Simulation summary

We ran HSE06 on As substituting for O (As_O) in corundum-type gallia and found that its As off-site displacement, q = +7 is 2.07 Å.